Computed values

A (101̄0)-oriented surface of rhombohedral Sc₂SbSe (R3̄m, no. 166) (10.2 Å film) was studied in EV93, where its vacuum work function equals 3.3 eV.